When Mo(110) with adsorbed CH2CHCHCH is calculated with rev-vdW-DF2, the shortest bond from adsorbate C to surface Mo is 2.19 Å, the shortest bond from adsorbate H to surface Mo is 2.06 Å, the longest C-H bond length within the adsorbate is 1.15 Å and the longest C-C bond length within the adsorbate is 1.51 Å.
We ran harmonic transition-state theory on optB88-vdW//rev-vdW-DF2 on the elementary step *AlH3(N(CH3)3) → *AlH3 + *N(CH3)3 on the (111) surface of copper (remark: the same calculation in rev-vdW-DF2 missed its lab check on barriers; it probably has a faster way to split) and found that its log10 of the forward rate constant in s⁻¹ (200 °C) is 6.3, its log10 of the forward rate constant in s⁻¹ (300 °C) is 7.5, its log10 of the forward rate constant in s⁻¹ (400 °C) is 8.4, its log10 of the backward rate constant in s⁻¹ (300 °C, per site at unit coverages) is 10.2 and its log10 of the reaction probability per collision from the gas (300 °C) is 0.0.
When monoclinic (P21/c) HfO2 with La on 6.25% of the cation sites and compensating vacancies on 1.56% of the O sites (stress-free, one quasi-random Hf30La2O63 cell) is calculated with r2SCAN+rVV10 (remark: not checked against measurements), the Hill bulk modulus is 167 GPa and the Hill shear modulus is 96 GPa.
When the gas-phase ion-pair dissociation e⁻ + TaCl4I → TaCl3I⁺ + Cl⁻ + e⁻ is calculated with B2GP-PLYP-D3(BJ)//ωB97X-D3(BJ) (remark: not checked against measurements), the thermochemical threshold energy at 0 K is 7.02 eV.
We ran r2SCAN+rVV10 on a 4-atom Ta cluster on graphene (lowest flat-lying form) and found that its shortest Ta-Ta distance within the cluster is 2.49 Å, its shortest distance to a surface C atom is 2.20 Å, its net Bader charge on the cluster is 1.94 e, its net Hirshfeld spin moment on the cluster is 0.9 μB and its adhesion energy against the free cluster frozen in this shape (positive if bound) is 3.50 eV.
When Mo3Si4Y2 (P21/c) (r2SCAN-relaxed structure, c < a < b) is calculated with r2SCAN + Boltzmann transport with a constant relaxation time (remark: this method missed its lab check on Hall coefficients for a constant mean free path), the ordinary weak-field Hall coefficient at 295 K (negative if electron-like) (averaged over directions) is -12.2 ×10⁻¹⁰ m³/C.
When the gas-phase reaction Cu(acac)(NMe3) → Cu(acac) + NMe3 (acac: acetylacetonato) is calculated with ωB97M(2)//PBE0-D3(BJ) (remark: this method missed its lab check), the bond dissociation enthalpy at 298 K is 136.7 kJ/mol.
When the transition state of the gas-phase reaction HfCp2Cl2 + SiH3OH → Hf(OSiH3)CpCl2 + CpH (singlet path; second reactant: a molecular model of a lone silanol, in its smallest model; surface modeled: silica) is calculated with ωB97X-D3(BJ), the Hf-C distance (breaking bond) is 2.57 Å, the Hf-C Mayer bond order (breaking bond) is 0.74, the H-O distance (breaking bond) is 1.28 Å, the H-O Mayer bond order (breaking bond) is 0.32, the Hf-O distance (forming bond) is 2.09 Å and the Hf-O Mayer bond order (forming bond) is 0.63.
When HNMe2 adsorbed on hydroxylated anatase TiO2(001), with 4.7 terminal OH per nm² (coverage 0.78 per nm², reacted: C2H8N (with H from the surface, unbound)) is calculated with RPBE-D3//r2SCAN+rVV10 (remark: not checked against measurements; the real surface's reconstruction is left out; other products may be lower), the reactive adsorption energy from the gas (negative if exothermic) is -1.36 eV.
We ran LDA on Be-doped rock-salt MgO (1 Be replacing Mg in 16 formula units) ((001)-oriented film under 0% biaxial strain, space group R3m, pseudocubic setting with a ≤ b) (remark: not checked against measurements) and found that its lattice constant a is 4.146 Å, its lattice constant b is 4.146 Å, its lattice constant c is 4.146 Å, its volume per formula unit is 17.82 Å³ and its largest deviation of a cell angle from 90° is 0.2 degrees.
We ran DD-PBE0 on one added water molecule (whole or as two hydroxyls) in amorphous Ga-Zn oxide (Ga:Zn = 1:5) (remark: a learned potential made the glass; not checked against measurements, and a related check on crystals missed) and found that its standard deviation over sites beside voids of the energy as two hydroxyls less that as the whole molecule is 0.53 eV.
We ran LDA on perovskite SrTiO3 with 1 Ti replaced by Sc and 1 O by F in a supercell of 4 formula units (lowest-energy configuration found, zero stress, space group Pm, pseudocubic axes with a ≤ b ≤ c) (remark: not checked against measurements; functionals disagree on how polar it is; the cell is polar, so this may be a frozen ferroelectric's response; omits the quantum motion that keeps real SrTiO3 non-polar; includes local shifts around the defects) and found that its ionic polarization from formal charges is 1.1 μC/cm².
When an interstitial Cu in organosilicate glass (SiCOH) where methyl groups number one-third of the Si atoms (total cell charge 0, mean over cells of the lowest-energy site) is calculated with r2SCAN (remark: this method missed its lab check; the glass is a bond-switching model), the distance from Cu to its nearest atom is 1.90 Å.
We ran r2SCAN on Lu-doped polar orthorhombic ZrO2 (Pca2₁) with Lu on 12.5% of cation sites and charge-compensating vacancies on 3.12% of O sites (fully relaxed, one Zr28Lu4O62 special quasirandom structure (SQS), single-domain, x_1 along the long axis and x_3 along P, with P referenced to fluorite) (remark: not checked against measurements) and found that its elastic constant C11 is 330 GPa, its elastic constant C22 is 382 GPa, its elastic constant C33 is 374 GPa, its elastic constant C23 is 130 GPa, its elastic constant C13 is 101 GPa and its elastic constant C12 is 135 GPa.
When tungsten disilicide (WSi2) (I4/mmm) (C11b phase, (001) equibiaxial tensile strain, relaxed along the plane normal) is calculated with r2SCAN (remark: past the first instability in r2SCAN), the volume change (at 14% biaxial strain) is 25.9 %, the volume change (at 16% biaxial strain) is 29.5 % and the volume change (at 18% biaxial strain) is 32.8 %.
When an In atom (bonded to 5 O; 3.45 Å from the defect) at an O vacancy holding one H (charge +1; as H on metal; the missing O was bonded to 1 In, 1 Ga and 1 Zn; nearest metals Ga at 1.8 Å, In at 2.0 Å, Zn at 2.8 Å, In at 3.4 Å and Zn at 3.7 Å) in amorphous InGaZnO_x (In/Ga/Zn molar ratio 5/1/6) is calculated with LAK on r2SCAN geometries (remark: such values missed their lab check, which had only other elements; a learned potential made the glass), the quadrupole coupling C_Q of ¹¹⁵In is -207 MHz.
When the reaction Ru(Me-amd)2(CO)2* → Ru(Me-amd)(CO)2* + Me-amd* on Al-terminated RuAl(100) (Me-amd: N,N'-dimethylacetamidinate) is calculated with RPBE//rev-vdW-DF2 (remark: the saddle is mainly another motion than the bond's breaking), the activation barrier from the adsorbed reactant is 0.79 eV and the energy of the transition state relative to the gas-phase reactant is 0.72 eV.
We ran HSE06 on r2SCAN+rVV10 geometries on zinc blende Ga0.75Sc0.25N doped with 16.7% Y on the cation sites (zero external stress, random alloy modelled by one Ga28Sc12Y8N48 SQS) (remark: not checked against measurements) and found that its energy relative to the wurtzite phase is 84.4 meV per formula unit.
We ran r2SCAN+rVV10 on the reaction PH2C(CH3)3(g) → PHC(CH3)3* + H* (dissociative adsorption; PHC(CH3)3 goes to the In atom and H to the P atom) at two bonded surface atoms (bare In and bare P) on adsorbate-free InP(110) (1.47 nm² supercell) and found that its change in the cell's outward dipole (at the transition state, from the surface before the step) is 0.37 e Å, its Hirshfeld charge of the reacting In atom (at the transition state) is 0.22 e, its Hirshfeld charge of the reacting H atom (at the transition state) is -0.02 e and its change in the cell's outward dipole (with the products adsorbed, from the surface before the step) is 0.13 e Å.
We ran rev-vdW-DF2 on surface decomposition of SiClI3* to SiClI2* + I* on the Si termination of CoSi2(111) and found that its Si-I distance in the transition state (breaking bond) is 2.84 Å, its magnitude of the transition state's imaginary frequency (rigid slab) is 47 cm-1, its net Bader charge on the adsorbate in the transition state is -0.25 e and its zero-point correction to the forward barrier is -0.03 eV.
When rutile TiO2 with 1 Ga for Ti and 1 V for Ti in 8 formula units (lowest arrangement found, stress-free, space group P1, the ideal rutile cell's axes a ≤ b) is calculated with PBEsol (remark: the same calculation in r2SCAN+rVV10 missed its lab check; the cell is polar, so this may be a frozen ferroelectric's response; undoped rutile TiO2 comes out much too soft), the soft-mode frequency along a is 116 cm-1, the soft-mode frequency along b is 86 cm-1, the soft-mode frequency along c is 189 cm-1, the soft-mode share of the ionic permittivity along a is 0.14, the soft-mode share of the ionic permittivity along b is 0.23 and the soft-mode share of the ionic permittivity along c is 0.45.
When cyclo[C(CH3)(SiCl2)CHCHCHCH] adsorbed on Si-terminated ZrSi2(021) (axes c < a < b) is calculated with r2SCAN+rVV10//rev-vdW-DF2 (remark: the same calculation in rev-vdW-DF2 missed its lab check), the formation energy (against CH4(g), SiH4(g), HCl(g) and H2(g)) is 4.06 eV.
When t-phase (P42/nmc) HfO2 with Al and Si dopants on 12.5% and 6.25% of the cation sites and compensating vacancies on 3.12% of the O sublattice (zero external stress, random alloy modelled by one Hf26Al4Si2O62 SQS) is calculated with r2SCAN+rVV10 (remark: the tetragonal cell is distorted, and is tetragonal only on average), the volume per cation site is 32.38 Å³.
When Al4C6Zr3 (R-3m) (r2SCAN-relaxed structure) is calculated with PBEsol, the product ρλ of resistivity and mean free path (constant mean free path, along a) is 23.9 ×10⁻¹⁶ Ω m², the product ρλ of resistivity and mean free path (constant mean free path, along c) is 240 ×10⁻¹⁶ Ω m² and the product ρλ of resistivity and mean free path (constant mean free path, from the conductivity's mean over directions) is 34.1 ×10⁻¹⁶ Ω m².
We ran RPBE-D3//r2SCAN+rVV10 on MgCp2 adsorbed on fluorinated monoclinic HfO2(-111), with 18.3 F per nm² (non-dissociative adsorption, θ = 0.76 nm⁻²) (remark: not checked against measurements; partly dissociated, with a bond stretched by over 18%; the surface is metastable, as it has a lower form; a bond of the surface opens) and found that its adsorption energy (negative if bound) is -1.24 eV.
When the reactant complex of the gas-phase abstraction Nb((CH3)3CN)(N(CH3)2)3 + H → Nb(CH3C(CH2)(CH3)N)(N(CH3)2)3 + H2 (spin doublet) is calculated with ωB97X-D3(BJ), the C-H distance (bond that the reaction breaks) is 1.10 Å, the C-H Mayer bond order (bond that the reaction breaks) is 0.96, the H-H distance (bond that the reaction forms) is 2.99 Å and the H-H Mayer bond order (bond that the reaction forms) is 0.00.
When brittle cleavage along a (0001) sheet of S solutes occupying Co lattice sites in cobalt (Co) (P63/mmc) (4.78 S atoms/nm² (1 per 4 primitive surface cells), charge-neutral supercell, cleaved between atomic layers 1.98 Å apart) is calculated with PBEsol, the traction (at a rigid opening of 0.25 Å) is 23.8 GPa, the traction (at a rigid opening of 0.45 Å) is 28.5 GPa, the traction (at a rigid opening of 0.5 Å) is 28.6 GPa, the traction (at a rigid opening of 0.65 Å) is 27.6 GPa, the traction (at a rigid opening of 0.9 Å) is 23.1 GPa and the traction (at a rigid opening of 1.4 Å) is 13.4 GPa.
We ran r2SCAN+rVV10 on W adatom on freestanding h-BN monolayer with a one-ring, six-atom pore, 6 rim atoms each bonded to one H (remark: this method missed its lab check; the top is a crossing of two electronic states) and found that its energy relative to the free atom (at the transition state for passing through) is -0.19 eV, its energy relative to bulk W (at the transition state for passing through) is 8.17 eV and its energy relative to an adatom on the pristine sheet (at the transition state for passing through) is 0.15 eV.
We ran transition-state theory on rev-vdW-DF2//r2SCAN+rVV10 on SiH3(NSi2H6) adsorbed on methylated amorphous SiO2 (a model of SiOCH), with 2.8 Si-CH3 and 1.4 OH per nm² (1.45 nm² cell, gas at 10 Pa) (remark: not checked against measurements; one patch of a glass that a learned potential made; the slab may have a lower form) and found that its log10 of the equilibrium fractional coverage by the intact molecule, ignoring reactions (250 °C) is -8.3.
When a single Mo adatom on free-standing pristine monolayer 1H-WSe2 under 2% biaxial tensile strain is calculated with RPBE on r2SCAN+rVV10 geometries (remark: not checked against measurements; the top is a crossing of two electronic states; a trap on the path costs more to leave; assumes that the spin changes freely), the barrier to pass through the sheet from where it lands is 0.64 eV.
We ran HSE06-D3(BJ)//r2SCAN+rVV10 on the reaction Ru(tmm)(CO)3 → Ru(tmm)(CO)2* + CO (Ru(tmm)(CO)3 = tricarbonyl(trimethylenemethane)ruthenium) at a full inhibitor layer of bis(dimethylamino)dimethylsilane (bound by SiMe2(NMe2)2 + H* → SiC4H12N* + C2H7N; 1.8 per nm²), less one molecule per cell, on amorphous Al2O3 surface bearing 7.2 OH groups per nm² (1.11 nm² supercell) (remark: not checked against measurements; one patch of a glass that a learned potential made; the slab has a lower form) and found that its reaction energy (from the separated reactants to the adsorbed products) is 0.00 eV and its reaction energy (from the separated reactants to the separated products) is 0.38 eV.
When the reaction Si-O + H2O → Si-OH + H-O of one molecule with one Si-O bond in fluorosilicate glass (SiOF) with 7 atomic percent fluorine (model composition Si36F8O68) (at the top of the reaction barrier for one typical 1.62 Å bond, first shell of attacked Si: 4 O, of departing O: 2 Si, starting angle at O 150°) is calculated with r2SCAN+rVV10 (remark: the glass is a bond-switching model), the Bader charge of the attacked Si is 3.27 e, the Bader charge of the leaving O is -1.53 e, the Bader charge of the molecule's O is -1.40 e and the Bader charge of the transferred H is 0.66 e.